zirconium monosulfide [P4/nmm, #129], +1% (001) biaxial strain | HSE06 | calculated electronic band gap 0.00 eV [measured: unstrained ZrS (NaCl type, Fm-3m): band gap = 0 eV (a metal, no gap)]
Sr4Ir4AlGaSi2 [I4mm] | HSE06 | calculated electronic band gap 0.00 eV
Mg₂VAs₃ [Cmc2₁, #36] | B3PW91 | calculated electronic band gap 0.99 eV
Y2Si3N6 [C2/m] | PBE0 | calculated electronic band gap 4.05 eV
Cu₂AgAl₃S₆ [C2, #5] | LDA | calculated electronic band gap 1.24 eV
Pd₇Cu [Fm3̄m, #225] | HSE12+SOC | calculated electronic band gap 0.00 eV
Ta2Pb [I4/mmm] | vdW-DF3-opt1 | calculated electronic band gap 0.00 eV
CsRbCd₂P₂ [P3̄m1, #164], at the lattice parameters of CsKCd₂P₂ | r2SCAN0 | calculated electronic band gap 2.02 eV
Cu2ScAlO4 [R-3m], 1 + 1 superlattice | DD-RSH-CAM | calculated electronic band gap 4.24 eV
CuGeSbTe [R3m, #160], +3.6% shear, axes [0001] and [112̄0] | r2SCAN | calculated electronic band gap 0.00 eV
Ga₃AlN₃Sb [Cm, #8], at the lattice parameters of In₃AlN₃Sb | LDA | calculated electronic band gap 0.00 eV
spinel nickel orthogermanate | PBEsol+SOC | calculated electronic band gap 0.65 eV